rock-salt magnesium monoxide, P<sub>Mg</sub>, charge +1, no free-carrier scattering, 1e20 defects/cm³ by PBEsol (partly with r2SCAN force constants) + T-matrix and Boltzmann transport (remark: the same calculation in r2SCAN missed its lab check on dopants that give free carriers; the defect's scattering is probably a little low) -> reduction of the lattice thermal conductivity at 300 K 24 %, added thermal resistivity at 300 K 5.9 m K/kW